Task: estimate the RPBE result for O at the Σ9 (221)[1-10] symmetric tilt grain boundary in fcc Ir (1.13 solute atoms per nm²) (remark: the same calculation in r2SCAN missed its lab check).
Answer: min. E_seg, E(most stable segregation site) − E(most stable site in bulk Ir) -0.86 eV